We ran r2SCAN on Al3As2BSb2 in No. 38 and found that its mean nearest-neighbour distance of As is 2.385 Å.
We ran r2SCAN on As4BGa2In in No. 8 and found that its mean nearest-neighbour distance of As is 2.227 Å.
We ran HSE06 on As3Ba2In2PSr in No. 8 and found that its mean nearest-neighbour distance of As is 2.634 Å and its mean nearest-neighbour distance of P is 2.657 Å.
When Al3As3BSb in No. 38 is calculated with r2SCAN, the mean nearest-neighbour distance of As is 2.236 Å.